Calculated properties

We ran DFT (r2SCAN) on ZnInGaTe₄ (No. 5) (remark: doubtful) and found that its mean electron effective mass is 0.14 m_e.
We ran r2SCAN+rVV10 on antimony sulfobromide (No. 62) (using the SbSI cell parameters) and found that its mean electron effective mass is 0.47 m_e.
We ran PBE+D3(BJ) on LiOH (P4/nmm) and found that its mean electron effective mass is 0.68 m_e.
When Ca₂PbSnO₆ (No. 87) (under an applied pressure of 6 GPa) is calculated with PBE+D3, the mean electron effective mass is 0.25 m_e.
We ran DFT (PBEsol) on β-silicon nitride (No. 176) ((0001) plane strained biaxially by -2%) (remark: doubtful) and found that its mean electron effective mass is 0.49 m_e. In experiments on Si3N4 (amorphous), the electron mass is 0.5 m_e (film, approximate value).
When ordered W₀.₅Mo₀.₅S₂ (No. 160) is calculated with PBE+D3(BJ), the mean electron effective mass is 0.59 m_e.
When GeSi₂N₄ (No. 160) is calculated with DFT-LDA, the mean electron effective mass is 0.37 m_e.
We ran DFT (r2SCAN) on tetragonal perovskite PTO ((110) biaxial strain, ε∥ = -3.6%, ε⊥ = 0) (remark: doubtful) and found that its mean electron effective mass is 0.80 m_e.
When yttrium scandate (No. 156) is calculated with LAK, the mean electron effective mass is 1.01 m_e.
When SrPbZr2O6 (P4/mmm) (on the lattice of SrPbTi2O6) is calculated with SCAN (remark: doubtful), the mean electron effective mass is 0.84 m_e.
We ran r2SCAN+D3(BJ) on tetragonal bismuth oxide iodide and found that its mean electron effective mass is 0.30 m_e.
We ran DFT-LDA on LiPSe₂ (No. 9) (using the LiAsSe₂ cell parameters) (remark: doubtful) and found that its mean electron effective mass is 0.37 m_e.